PBEsol+SOC predicts that Ba₂F₂OSe₂Ta₂ [I4/mmm, No. 139] (in the Ba₂V₂Se₂OF₂ lattice) has a DOS within ~0.2 eV of EF of 0.411 states/eV per atom.
HSE06 predicts that intermetallic Ta₃W [P2/m, No. 10] has a DOS within ~0.2 eV of EF of 0.824 states/eV per atom and an average vF of 5.441 10⁵ m/s.
HSE12 predicts that Ni2CuIn [I4/mmm] has a DOS within ~0.2 eV of EF of 0.215 states/eV per atom and an average vF of 10.95 10⁵ m/s.
LDA (VWN) predicts that intermetallic NiIn₂ [Fm-3m, No. 225] (+2% biaxial strain parallel to (001), zero out-of-plane strain) has a DOS within ~0.2 eV of EF of 0.465 states/eV per atom and an average vF of 9.285 10⁵ m/s.